| Formula | Symmetry | System | Functional | Remark | Conduction-band effective mass [m0] |
|---|---|---|---|---|---|
| Ba₂BiLi₂Sb | #187 | +1.5% [0001]/[112̄0] shear strain | DFT-LDA | doubtful | 0.30 |
| Au₂O₄PTl | #121 | - | DFT-LDA | - | 0.49 |
| As₂Ga₅P₃ | #5 | biaxial ε∥ = -1%, (010) plane | rSCAN | doubtful | 0.30 |
| Cd₅S₅SnTe | #156 | - | DFT (r2SCAN) | doubtful: the gap is so narrow that the bands may be inverted | 0.12 |
| C₅H₆IN₃O₂ | #19 | - | rVV10 | - | 4.56 |
| LiNbOsSn | F-43m | - | DFT (PBEsol) | - | 0.36 |
| CsCuF₆ | #148 | at the lattice parameters of CsAuF₆ | DFT (r2SCAN) | doubtful | 4.27 |
| As₃CsHg₂Mg₂ | #47 | - | DFT (r2SCAN) | - | 0.07 |
| Mg₃Se₂Te | #71 | biaxial ε∥ = +2%, (010) plane | GLLB-SC | - | 0.31 |
| Bi₇SbSe₁₂ | #6 | - | rev-vdW-DF2 | - | 0.22 |
| Al₂MgS₂Se₂ | #81 | - | TASK | - | 0.45 |
| Hg₂S₇SeZn₆ | #156 | - | WC | - | 0.12 |